Calculated properties

Crystal	Symmetry	System	Theory	Remark	ω_max(Γ) [cm⁻¹]
Fr2MnI2Cl4	I4/mmm, No. 139	+0.5% equibiaxial strain in (001)	GGA-PBEsol	without LO-TO splitting	339